Computed values

Within RPBE, the (11$\bar{2}$0) ordered AlP$_{0.5}$As$_{0.5}$ surface (R$\bar{3}$m, no. 166) (5.5 Å thin film) is found to have a computed band gap of 0.00 eV.

Within rev-vdW-DF2, the (110) ordered WGe$_{0.5}$Si$_{1.5}$ surface (P4mm, no. 99) (6.9 Å thin film) is found to have a computed band gap of 0.00 eV.

Within HSE06@PBE, alpha-quartz SiO$_{2}$ (P3$_{2}$21, no. 154) is found to have a computed band gap of 7.69 eV. In the lab, it shows a band gap of 9.0 eV (quartz, approximate).

Within r2SCAN, the (010) marcasite NaO$_{2}$ surface (8.3 Å thin film) is found to have a computed band gap of 0.00 eV.

Within BLYP, CdTe is found to have a computed band gap of 0.39 eV. In experiments on it, the band gap is 1.5 eV (sphalerite, at Γ).

the (11$\bar{2}$0) ordered CdSe$_{0.5}$Te$_{0.5}$ surface (R3m, no. 160) (6.7 Å thin film) was studied in PBEsol, where its computed band gap equals 1.43 eV.

Within PBE0, Al$_{4}$P$_{2}$AsSb (Pmm2, no. 25) is found to have a computed band gap of 1.89 eV.

Within HSE06, a sheet of InSbTe$_{2}$Se (remark: doubtful: the step to a band edge, which was taken from another method's bands, may not hold here) is found to have a computed band gap of 0.22 eV.

ordered Mg$_{0.2}$Zn$_{0.8}$S (I$\bar{4}$, no. 82) was studied in PBE0@PBE, where its computed band gap equals 4.33 eV.

the (10$\bar{1}$0) YSc$_{2}$N$_{3}$ surface (P$\bar{3}$m1, no. 164) (11.3 Å thin film) was studied in LDA, where its computed band gap equals 0.00 eV.

the (010) YScInN$_{3}$ surface (Imm2, no. 44) (7.0 Å thin film) was studied in HSE06, where its computed band gap equals 2.25 eV.

Within B3LYP, Hf$_{2}$GeSiO$_{8}$ (C2/m, no. 12) is found to have a computed band gap of 3.76 eV.

the (11$\bar{2}$0) HfMoN$_{2}$ surface (P$\bar{6}$m2, no. 187) (9.1 Å thin film) was studied in PBE, where its computed band gap equals 0.00 eV.

Within HSE06+D3(BJ), In2GaAs2Sb (Imm2) is found to have a computed band gap of 0.50 eV.

Within PBEsol, SiSSe (Pc, no. 7) is found to have a computed band gap of 2.09 eV.

Within r2SCAN+D3(BJ), GaAl$_{5}$As$_{6}$ (Pmm2, no. 25) is found to have a computed band gap of 1.77 eV.